Formula; System; Method; Remark; Magnitude of the negative IR difference peak per cell, as the intensity of one line of equal height [km/mol]
(101) surface of low cristobalite (SiO2) carrying 2.4 Me3SiO and 2.4 OH groups per nm²; loss peak (mostly the O-H stretch of OH bonded to Si) in the infrared difference spectrum (after less before, reacting groups only, field normal to the surface, 20 cm-1 line width) of the step O-H* + SiMe3(NMe2) → O-SiMe3* + HNMe2, slab model with a cell area of 1.6 nm²; r2SCAN+rVV10; "not checked against measurements; one of several forms of this termination; the product may have lower forms"; 4.8